{"formula": "(101̄)-oriented monoclinic C₃WZr₂ surface", "sg": "C2/m, #12", "xc": "r2SCAN", "surface energy σ [J/m^2]": 1.50}
{"formula": "Mn11Co3Au6", "sg": "P4mm", "xc": "r2SCAN", "calculated density [g/cm3]": 11.03, "E_hull (compound itself excluded from the hull) [meV atom⁻¹]": 77, "E_coh [eV atom⁻¹]": 3.74, "total DOS at the Fermi energy [per eV per atom]": 0.50}
{"formula": "(202̄1)-oriented hexagonal BIr₃ surface", "sg": "P6₃/mmc, #194", "xc": "r2SCAN", "surface energy σ [J/m^2]": 2.25}
{"formula": "AgMg4GaS6", "sg": "P3", "xc": "r2SCAN", "bulk modulus B0 [GPa]": 61}
{"formula": "orthorhombic HfSe₂Si₆TiZr₂", "sg": "Pmma, #51", "xc": "r2SCAN", "modulus of elasticity in shear [GPa]": 73, "Young modulus [GPa]": 174}
{"formula": "(001)-oriented orthorhombic AuPdTa₂W₄ surface", "sg": "Pmma, #51", "xc": "r2SCAN", "surface energy σ [J/m^2]": 1.74}
{"formula": "tetragonal Bi₂O₄Zn", "sg": "P4/ncc, #130", "xc": "HSE06", "volume per atom [A^3/atom]": 15.9}
{"formula": "trigonal Ni₂₃O₂₄Ru", "sg": "P3̄m1, #164", "xc": "r²SCAN+U", "bulk modulus B0 [GPa]": 214}
{"formula": "triclinic Hf₆O₁₄Te", "sg": "P1̄, #2", "case": "face: (3 1 -1)", "xc": "r2SCAN", "weighted surface energy of the Wulff shape [J/m^2]": 0.88, "percentage area of the main crystallographic form in the equilibrium habit [%]": 49, "degree of flatness of the equilibrium particle shape": 2.24, "elongation of the equilibrium morphology": 1.14, "sphericity Ψ of the equilibrium particle shape": 0.79, "E_form (5 nm NP) [eV atom⁻¹]": -3.273}
{"formula": "triclinic Al₂In₆N₁₀SnZn", "sg": "P1, #1", "case": "neutral missing N atom, under nitrogen-rich conditions", "xc": "r2SCAN", "formation energy E_f [eV]": 0.29}
{"formula": "MgZnAl4O8", "sg": "F-43m", "xc": "r2SCAN", "modulus of elasticity in shear [GPa]": 108, "Young modulus [GPa]": 276}
{"formula": "BaCa7N4", "sg": "P21/m", "xc": "LDA", "formation energy from the elements [eV atom⁻¹]": -0.92}